InGaZnO4 (amorphous), In atom (with a share of the trapped electrons; neighbours O at 2.12, 2.18, 2.19 and 2.27 Å; nearest metal Ga at 2.69 Å; 5.23 Å from the defect) at interstitial H (charge -1; as a hydroxyl; nearest metals Ga at 2.4 Å, Zn at 2.7 Å, In at 2.7 Å, Ga at 2.9 Å and Ga at 3.0 Å)
functional: r²SCAN
remark: a learned potential made the glass; metals trap two of the electrons, and in HSE06 such forms are almost never as stable as charge +1; includes a lasting rearrangement of the glass
Δns in the atomic sphere relative to the same atom without the defect: 0.08